{"formula": "GeSi3O8", "sg": "P312", "case": "P312 order with 50% unlike pairs", "xc": "PBE0", "remark": "doubtful: it includes the strain energy of another functional's geometry", "energy relative to the P3 ordering [meV per atom]": 0.088}